Simulation summary

AlB2-type VB2 in P6/mmm by hybrid DFT (HSE06) (remark: not checked against measurements; this method has a lower state, which isn't used) => specific Sharvin conductance, (0001) plane 1.15 ×10¹⁵ S/m², specific Sharvin conductance, (10-10) plane 0.919 ×10¹⁵ S/m², specific Sharvin conductance, (11-20) plane 0.918 ×10¹⁵ S/m², specific Sharvin conductance, (10-11) plane 0.994 ×10¹⁵ S/m², orientation-averaged ballistic conductance per unit area 0.985 ×10¹⁵ S/m²
Cu3Au-type Ir3Zr by LAK (remark: not checked against measurements) => specific Sharvin conductance, (001) plane 0.873 ×10¹⁵ S/m², specific Sharvin conductance, (110) plane 0.846 ×10¹⁵ S/m², specific Sharvin conductance, (111) plane 0.856 ×10¹⁵ S/m², orientation-averaged ballistic conductance per unit area 0.859 ×10¹⁵ S/m²
Pt9Sc5Si7 in P-6, no. 174, structure optimized with r2SCAN by r2SCAN + SOC => specific Sharvin conductance, (0001) plane 0.150 ×10¹⁵ S/m², specific Sharvin conductance, (10-10) plane 0.0814 ×10¹⁵ S/m², specific Sharvin conductance, (11-20) plane 0.0820 ×10¹⁵ S/m², specific Sharvin conductance, (10-11) plane 0.141 ×10¹⁵ S/m²
Li3Pd in Fm-3m, no. 225, structure optimized with r2SCAN by r2SCAN + SOC => specific Sharvin conductance, (001) plane 0.590 ×10¹⁵ S/m², specific Sharvin conductance, (110) plane 0.543 ×10¹⁵ S/m², specific Sharvin conductance, (111) plane 0.581 ×10¹⁵ S/m²